Calculated properties

HSE06 + transition-state theory with r2SCAN prefactors predicts that interstitial H in amorphous In-Ge-O with an In/Ge atomic ratio of 5/1 (sample average) (remark: a learned potential made the glass; the activation energy is too high, to judge by measurements on In-Ga-Zn oxides) has an activation energy of diffusion for the defect in the +1 charge state, 100–400 °C of 1.09 eV.
DFT (LDA) predicts that Ho-doped, O-deficient tetragonal HfO2 (P42/nmc) with Ho on 18.8% of cation sites and compensating vacancies on 4.69% of O sites (stress-free, Hf26Ho6O61 SQS supercell, one configuration) (remark: not checked against measurements; the tetragonal cell is distorted, and is tetragonal only on average; nearer to cubic than to tetragonal) has an average ion-clamped dielectric constant ε_∞ of 5.02.
TASK on r2SCAN geometries predicts that In-substituted Si3Ge (P-4m2, 3.12% of Ge atoms replaced, dopant density 3.8×10²⁰ cm⁻³) (ordered alloy, periodically repeated neutral dopants, lattice constants fixed at the undoped r2SCAN values, no SOC) (remark: not checked against measurements) has an E_VBM − E_F of 0.199 eV and a depth of E_F below the CB edge of 0.848 eV.
PW6B95-D3(BJ)//ωB97X-D3(BJ) gives the product complex of the gas-phase protolysis Rh(acac)(cod) + (CH3)3CNH2 → Rh((CH3)3CNH)(cod) + Hacac (singlet; Hacac: acetylacetone (enol), acac: acetylacetonate, cod: 1,5-cyclooctadiene) (remark: not checked against measurements) a relative enthalpy at 298 K (vs. separated reactants) of 107.5 kJ mol⁻¹.
transition-state theory on HSE06-D3(BJ)//r2SCAN+rVV10 gives the reaction Mg-O-H* + GaMe3 → Mg-O-GaMe2* + CH4 (next cycle's ligand exchange; following O-H* + MgCp2 → O-Mg(C5H5)* + CpH and then O-Mg(C5H5)* + H2O → O-Mg(OH)* + CpH; the grafted Mg is bonded to two O and one OH of the surface) on α-cristobalite SiO2(101) with 4.9 single silanols per nm² (1.63 nm² cell) (remark: r2SCAN+rVV10 missed its lab check on barriers; a higher saddle may lie on the way; the starting surface has a lower form) a lg(r/s⁻¹) per vacant site for reaction from the gas phase at 300 °C and 1 Torr of -0.5, a lg(r/s⁻¹) per vacant site for reaction from the gas phase at 400 °C and 1 Torr of -0.4, a log10(k_f/s⁻¹) at 100 °C starting from the adsorbed pre-reaction complex of -4.5, a log10(k_f/s⁻¹) at 200 °C starting from the adsorbed pre-reaction complex of -0.9, a log10(k_f/s⁻¹) at 300 °C starting from the adsorbed pre-reaction complex of 1.4 and a log10(k_f/s⁻¹) at 400 °C starting from the adsorbed pre-reaction complex of 3.1.
LAK on r2SCAN geometries predicts that an In atom (bonded to 6 O at 2.14 to 2.30 Å) in non-crystalline In-Ga oxide of metal composition In:Ga = 3:1 (quenched structure 5, no defects) (remark: such values missed their lab check, which had only other elements; a learned potential made the glass; the sign means little, as η is near 1) has a C_Q(¹¹⁵In) of 176 MHz.
HSE06 (partly with r2SCAN force constants) + T-matrix gives a Co interstitial defect in 4H-carborundum in P6_3mc, hexagonal (4H stacking, defect charge +1, 2 unpaired spins) (remark: not checked against measurements; the defect's scattering is probably a little low; a charged defect's resonance can depend on the cell's size; leaves out scattering by the defect's spin or reorientation) a lowest phonon resonance frequency (sharp or broad resonance) in the scattering phase shifts of 5.3 THz.
r2SCAN+rVV10//rev-vdW-DF2 predicts that MoF6* → MoF5* + F* on Mo(321) precovered with 5.4 Al/nm² (cell cross-section 1.11 nm^2) (remark: the same calculation in rev-vdW-DF2 missed its lab check on clean surfaces' barriers; the top lies below the separated reactants or products) has a transition-state energy relative to the adsorbed reactant of -0.09 eV and a TS energy vs. gas-phase reactant of -4.08 eV.